Simulation summary

compound & space group & system & theory & remark & result \\
\hline
Co21Ga2B6 & Fm-3m & - & PBEsol & - & unit cell dimension a 10.32 Å \\
Sr2Pt3AuSi4 & P-4m2 & neutral Au vacancy, 40-atom cell, from the pure elements & PBEsol & - & formation energy 1.23 eV \\
In6NP3As2 & Pm & Ge_In (site 2 of 6), 1 in 12 & HSE06 & doubtful: it includes the strain energy of another functional's geometry & ΔE_sub 0.53 eV \\
BaO3 & Aea2 & (010) face, 14.3 Å film & PBEsol & - & ionization potential 4.48 eV \\
Ge11Si & R3 & - & GAM & - & computed largest spacing between adjacent energy levels near the Fermi level 0.207 eV; computed E_LUMO − E_HOMO 0.207 eV \\
Y3PtZn3Si2 & - & (10-10) film, about 12 Å thick (on the ordered crystal's own axes), with Lu for the outermost Y & PBEsol & - & vacuum work function 3.29 eV \\
SrCu2O3 & Cmmm & Hf_Cu, 1 in 12 & r2SCAN & doubtful: two programs disagree under PBEsol & ΔE_sub -6.19 eV \\
In3AlAs4 & I-42m & neutral In vacancy (site 1 of 2), 40-atom cell, from the pure elements & r2SCAN & doubtful & formation energy 4.13 eV \\
Na3LuCl6 & R-3 & (11-20) surface, 14.0 Å film & r2SCAN & - & conduction band minimum below the vacuum level 2.07 eV \\
CaZnHf2N4 & Cmcm & In_Zn, 1 in 4 & optB88-vdW & doubtful: it includes the strain energy of another functional's geometry & ΔE_sub 2.77 eV \\
MnAuAg & I4mm & (110) face, 9.4 Å film & HSE06 & - & net spin moment 1.55 Bohr magnetons per atom \\
LaPd2SbP & P4/nmm & (100) face, 8.9 Å film & r2SCAN & - & electronic DOS in a window of about ±0.2 eV centered on the Fermi energy 0.488 states/eV per atom \\